the reaction HCOOH* → CHOH* + O* on Mo(110) precovered with 3.6 PF3 per nm², 1.12 nm² cell by harmonic transition-state theory on rev-vdW-DF2 (remark: this method missed its lab check on clean surfaces' barriers; any barrier to entering the layer is left out) -> log10 of the reactive sticking probability at 300 °C, assuming no blocking by the layer 0.0
dissociation step O2(a) → 2 O(a) over Ru(0001) with an adlayer of 5.9 CH3 per nm², cell cross-section 1.02 nm^2 by harmonic transition-state theory on rev-vdW-DF2 (remark: this method missed its lab check on clean surfaces' barriers; any barrier to entering the layer is left out) -> log10 of the reactive sticking probability at 300 °C, assuming no blocking by the layer 0.0